Calculated properties

Q: What does r²SCAN+rVV10 give for an M-phase (P21/c) Hf0.5Zr0.5O2 (001) film with 6 layers of metal ions and vacuum on both sides (Hf and Zr alternating by plane, 2×1 in-plane cell, bare surfaces, substitutional Mg on Hf (1) and O vacancies (1) per 53 Å² cell, dopants in the outermost cation layer at the face with the lower undoped vacuum level) (remark: not checked against measurements)?
A: The mean effective coordination number of Mg is 3.9, the mean bond length of Mg is 2.037 Å, the mean Bader charge of Mg is 1.69 e, the shortest distance from Mg to O vacancy is 3.12 Å and the mean change in the bond vectors far from the dopants is 0.01 Å.

Task: estimate the r²SCAN+rVV10 result for a free-standing (100) film of 6 cation layers cut from polar orthorhombic (Pca21) HfO2 (polar axis c, 1×2 cell, bare, doped with 1 Mg for Hf and 1 O vacancy per 51 Å² cell, dopants in the middle layers) (remark: not checked against measurements; the doped film is only metastable).
Answer: mean effective coordination number of Mg 4.9, mean bond length of Mg 2.050 Å, mean Bader charge of Mg 1.70 e, shortest distance from Mg to O vacancy 2.36 Å and mean change in the bond vectors far from the dopants 0.09 Å